DD-r2SCAN predicts that a defect pair of C replacing O and C replacing O in sapphire (aluminium oxide) (energetically preferred configuration in each charge state) (remark: the supercell may bias an open shell's anisotropy; not checked against measurements) has a formation energy sensitivity to equibiaxial tensile strain in the (001) plane for the defect with charge 0, ∂E_form/∂ε of -319 meV/%, a rate of change of the formation energy with uniaxial-stress tensile strain along [100], q = 0, lowest value over orientations of -146 meV/% and a maximum ∂E_form/∂ε over orientations, uniaxial tension along [100] with lateral relaxation, charge state 0 of -70 meV/%.